Simulation summary

Formula; Symmetry; Case; Theory; Result
BiSiTe3; R-3; -; r2SCAN+rVV10; energy cost of exfoliation per unit area (ΔE_exf) 16.2 meV/Å²
NaF; Pm-3m; -; r2SCAN+rVV10; net magnetic moment μ 0.00 μB/atom
P11Pd12S13; P1; -; DFT (r2SCAN); bulk modulus K 54 GPa
AgF18Nb3; R-3; -; r2SCAN+rVV10; "density 4.09 g/cm3; energy above the convex hull of competing phases 17 meV per atom; cohesive energy 4.74 eV per atom"
thallium iridate; P3121; -; DFT (r2SCAN); atomic volume 12.2 Å^3/atom
Ca2PCl; Fd-3m; -; hybrid DFT (HSE06); atomic volume 25.8 Å^3/atom
In4O12Sn3; P-1; Cu in an interstitial position; the study of a defect (r2SCAN, against HSE06's band edges); "mid-gap defect formation energy in the most favourable chemical-potential limit -0.14 eV; interstitial incorporation energy of copper from its elemental phase, with the Fermi level at the centre of the band gap -0.14 eV"
BaCo8Mn3P2Si3; P4/mmm; -; DFT (r2SCAN); "largest atomic magnetic moment 3.09 μB; saturation magnetization 0.00 T; abs((N_↑ − N_↓)/(N_↑ + N_↓)) at EF 0.00 %; ferromagnetic stabilization energy relative to the lowest competing magnetic order -5 meV per magnetic atom"
(133)-oriented Ge5Y3 surface; Fdd2; -; DFT (r2SCAN); specific surface energy 0.89 J/m²
(101)-oriented ordered GeSe1.5S0.5 surface; I212121; -; band alignment in G0W0 (on r2SCAN's bands); "E_vac − E_VBM (G0W0, lowest-energy surface) 6.59 eV; E_vac − E_CBM (G_0W_0) 4.30 eV"
AgAlBeCdS4; I-4; -; r2SCAN+rVV10; net magnetic moment μ 0.00 μB/atom
(111)-oriented vacancy-ordered double perovskite potassium hexachlorotitanate surface; -; -; r2SCAN+rVV10; "semilocal ionisation potential IP = E_vac − EV 7.00 eV; electron affinity Eea calculated with a semilocal XC functional 4.65 eV"